Within r2SCAN+rVV10, monoclinic La6BiTe5 (space group C2/m) is found to have an average Bader volume of La of 24.9 Å^3, an average Bader volume of Bi of 45.7 Å^3 and an average Bader volume of Te of 43.0 Å^3.

monoclinic Sr2VF6 (space group P21/c) was studied in r2SCAN+U, where its number of electrons in occupied 3d states per V atom equals 3.4, its VBM-referenced center of mass of the occupied V 3d partial DOS equals -1.02 eV, its number of electrons in occupied 2p states per F atom equals 5.7 and its VBM-referenced center of mass of the occupied F 2p partial DOS equals -6.03 eV.

cubic potassium bromoplatinate was studied in r2SCAN+rVV10 shifted to the HSE06 gap, where its direct absorption coefficient at 589 nm equals 0.00 per μm and its maximum theoretical PV efficiency for a 0.5-micrometer-thick absorber (direct absorption only) equals 8.1 %.

Within r2SCAN, tetragonal AgAu4Zn4 (space group I4/m) is found to have an avg. Bader charge (Ag) of 0.12 e, an avg. Bader charge (Au) of -0.47 e and an avg. Bader charge (Zn) of 0.44 e.

Within r2SCAN, VMo2Ir3 (space group Pmmm) is found to have a computed energy gap of 0.00 eV.

rhombohedral ordered PbTe0.5S0.5 (space group R-3m) was studied in r2SCAN+rVV10, where its EFG Vzz (Pb) equals -0.57 ×10²¹ V/m², its quadrupole asymmetry parameter for lead equals 0.00, its EFG Vzz (Te) equals 7.28 ×10²¹ V/m², its quadrupole asymmetry parameter for tellurium equals 0.00, its EFG Vzz (S) equals -2.20 ×10²¹ V/m² and its quadrupole asymmetry parameter for sulfur equals 0.00.

tetragonal AcIrAsO (space group P4/nmm) was studied in r2SCAN, where its ratio of absorption cross-section to particle volume for a small sphere suspended in water at wavelengths of 400 to 700 nm equals 10 μm²/μm³ and its ratio of absorption cross-section to particle volume for a small sphere suspended in water at wavelengths of 700 to 1350 nm equals 7.4 μm²/μm³.

tetragonal BaRhAuP (space group P4/nmm) was studied in r2SCAN, where its Ba 5d projected DOS at the Fermi level (states/eV per Ba atom) equals 0.54, its Rh 4d projected DOS at the Fermi level (states/eV per Rh atom) equals 0.60, its Au 5d projected DOS at the Fermi level (states/eV per Au atom) equals 0.049 and its P 3p projected DOS at the Fermi level (states/eV per P atom) equals 0.36.

Within r2SCAN, monoclinic LaMn4B4 (space group P2/c) is found to have a closest B–B contact distance of 1.73 angstrom, a NN Mn–B separation of 2.08 angstrom and a NN La–B separation of 2.81 angstrom.

tetragonal BaScIn2 (space group P4/mmm) was studied in r2SCAN, where its unscreened Drude ħω_p equals 4.07 eV, its minimum unscreened plasma energy over polarizations equals 3.04 eV, its lowest plasmon frequency equals 10.62 eV, its LSPR quality factor −ε′/ε″ (λ = 633 nm) equals 0.25, its solar absorptance of an opaque sample equals 45 % and its daylight transmission at 10 nm thickness equals 27 %.

Within r2SCAN, orthorhombic ScPd2Ga2 (space group Pmmn) is found to have an ε″ (interband, 0.5 eV) of 62, an ε″ (interband, 0.75 eV) of 42, an ε″ (interband, 1 eV) of 36, an ε″ (interband, 1.25 eV) of 25, an ε″ (interband, 1.5 eV) of 18 and an ε″ (interband, 2 eV) of 14.

Within r2SCAN+rVV10 shifted to the HSE06 gap, orthorhombic SiSe2 (space group Ibam) is found to have a refractive index along the a axis at 589 nm of 2.29, a RI at 589 nm (along b) of 2.29 and a refractive index along the c axis at 589 nm of 2.57.

monoclinic Rb3PaU2Se6 (space group C2/m) was studied in HSE06, where its computed energy gap equals 0.00 eV.

Within r2SCAN+rVV10, Hg2AlSbCl4 (space group Pbcn) is found to have a NN Al–Cl separation of 2.12 angstrom and a NN Hg–Sb separation of 2.68 angstrom.

Within HSE06, rhombohedral HfHTeBr (space group R3m) is found to have a computed smallest direct gap of 2.52 eV, a computed band gap with SOC of 1.87 eV and a computed minimum direct band gap with spin-orbit coupling of 2.34 eV.

Within r2SCAN+U+rVV10, tetragonal Rb3Mn2Br5Cl2 (space group I4/mmm) is found to have an avg. Bader charge (Rb) of 0.87 e, an avg. Bader charge (Mn) of 1.38 e, an avg. Bader charge (Br) of -0.75 e and an avg. Bader charge (Cl) of -0.81 e.

monoclinic Tl2PbNi2O6 (space group C2/m) was studied in r2SCAN+U, where its size of the spin moment per nickel atom with spin-orbit interaction included equals 1.62 μB and its total spin magnetization with SOC equals 2.72 μB per formula unit.

Ca3AgGa3Si2 (space group P-62m) was studied in r2SCAN, where its EFG Vzz (Ga) equals -4.49 ×10²¹ V/m², its quadrupole asymmetry parameter for gallium equals 0.13, its size of the Ga NMR quadrupolar coupling CQ equals 18.6 MHz, its highest nuclear quadrupole resonance frequency of gallium equals 9.31 MHz, its EFG Vzz (Si) equals -5.44 ×10²¹ V/m² and its quadrupole asymmetry parameter for silicon equals 0.00.

Within r2SCAN+rVV10 shifted to the HSE06 gap, triclinic Mg(H2PO4)2·4H2O (space group P-1) is found to have an absorption threshold for vertical transitions at α = 1 μm⁻¹ of 8.11 eV, a computed E_onset − Eg of 0.52 eV, an absorption threshold for vertical transitions at α = 10 μm⁻¹ of 9.27 eV, a direct absorption coefficient at 589 nm of 0.00 per μm and a maximum theoretical PV efficiency for a 0.5-micrometer-thick absorber (direct absorption only) of 0.0 %.

Within HSE06, orthorhombic Li3SbS4 (lithium tetrathioantimonate) (space group Pmn21) is found to have a computed energy gap of 3.36 eV.

rhombohedral Zr3Fe8Co (space group R3m) was studied in r2SCAN, where its magnetization M equals 1.48 μB per atom.

Within r2SCAN, monoclinic Hf2GaGe (space group P21/m) is found to have an unscreened Drude ħω_p of 4.03 eV, a minimum unscreened plasma energy over polarizations of 3.07 eV, a lowest plasmon frequency of 17.45 eV, a solar absorptance of an opaque sample of 49 %, a daylight transmission at 10 nm thickness of 25 % and an energy width ΔE of the hyperbolic window of 0.00 eV.

NaAc(CN2)2 (space group I422) was studied in r2SCAN, where its electron effective mass mn* (density of states) equals 1.4 m0, its effective density of states in the conduction band at 300 K equals 4e+19 cm^-3, its ΔE to next CB equals 1.01 eV, its hole effective mass mp* equals 1.3 m0, its density of states effective mass of holes equals 3.1 m0 and its valence band effective density of states Nv at 300 K equals 1.4e+20 cm^-3.

Ca2Pd6P3 (space group P-62m) was studied in r2SCAN, where its Ca 3d projected DOS at the Fermi level (states/eV per Ca atom) equals 0.16, its Pd 4d projected DOS at the Fermi level (states/eV per Pd atom) equals 0.18 and its P 3p projected DOS at the Fermi level (states/eV per P atom) equals 0.25.